Calculations on W on In's site next to a vacancy of Ga in InGaZnO4 (P2/m) (Ga and Zn ordered in rows, charge +1, spin 1/2, on the In site with 6 O at a mean 2.19 Å, about C1 symmetry, nucleus: Zn with 4 O at 1.95 to 2.00 Å, 1.96 Å from the atom with the most spin) with DD-PBE0 on HSE06 geometries (remark: not fully relaxed) yield a zinc-67 nuclear quadrupole coupling constant (NQCC) of -8.37 MHz and a spin-up minus spin-down electron count in the atom's Voronoi cell of 0.009 electrons.